In2Ga2AlN5 in C2, (100) surface, 11.1 Å film by MS1 => electron affinity (EA) 3.60 eV
InGa₃Al₂As₆(1 0 0) slab in C2, d_slab = 12.1 Å by HISS+SOC => electron affinity (EA) 3.95 eV